First-principles data

Q: What does HSE06 hybrid DFT give for a Ga-on-N antisite defect (GaN) in GaN (charge +1, spin 3/2, about C3v symmetry, nucleus: Ga with 4 N at 1.92 to 1.96 Å, 4.94 Å from the atom with the most spin, mean of 3 alike) (remark: the isotropic part lacks core polarization)?
A: The ⁶⁹Ga principal hyperfine coupling constant (smallest in magnitude) is 5.85 MHz, the gallium-69 hyperfine parameter along the principal axis of second-strongest coupling is 5.98 MHz and the principal value of A(⁶⁹Ga) with the greatest magnitude is 10.0 MHz.